Computed values

Formula  Space group  Theory  Electronic density of states near the Fermi level (within about 0.2 eV) [states/eV per atom]
yttrium lanthanum silicide YLaSi2  Pmc21  DFT-r2SCAN  0.614